an extra Ti atom in amorphous SiO2, charge +3, mean over cells' lowest sites | r2SCAN (remark: this method missed its lab check; a learned potential made the glass) | nearest-neighbor distance of Ti 1.81 Å